DFT results

formula	symmetry	functional	G-modulus [GPa]	tensile modulus [GPa]
PtMn3Sb2	P-4m2	r²SCAN	36	94
Fe3(OH)9·H2O	R3	r2SCAN+U+rVV10	38	96
CaB3Te	I4/mmm	r2SCAN+rVV10	28.8	72
SnCu3O4	C2/m	r2SCAN+U+rVV10	36	98
SnBa2Te3	P-3m1	r²SCAN	19	48
melanothallite (Cu2OCl2)	-	r2SCAN+U	14	38
Mg2BN2F	R-3m	r2SCAN+rVV10	29	79
TaVNi4	P4/mmm	r²SCAN	75	203
CrTeI	P41212	r2SCAN+rVV10	19	48
MgS2O6F2	P-3	r2SCAN+rVV10	19	44
tetragonal Fe2BaAs2	I4/mmm	GGA-PBEsol	43	109
GaNi	P6/mmm	r²SCAN	82	207
Ti2MgO4	Imm2	r2SCAN+U	73	182
OsRe4C	P-3m1	r²SCAN	246	614
Pd9Pt6Cu17	Fm-3m	r²SCAN	51.4	141
FePS3	C2/m	r2SCAN+rVV10	22	54
ReFe3O8	P1	r²SCAN	11	28
CrV3Zr4As4	P21/m	r²SCAN	90	222
NbV5AuSn	Pmm2	r²SCAN	72	185
GaKH4	Pnma	r²SCAN	7	19
Al3Ga3Co7Mn	R3	r²SCAN	90	229
Sn4MnTi	P6222	r²SCAN	34	88
SrMo6Se6	P-1	r2SCAN+rVV10	29	72
Be4SiP4	P-43m	r²SCAN	73	178
NiCrGdSmSi4	Pmmn	r²SCAN	72	178
Ti11V13O54	P-1	r2SCAN+U	13	29
SnMgK2	P63/mmc	r²SCAN	12	29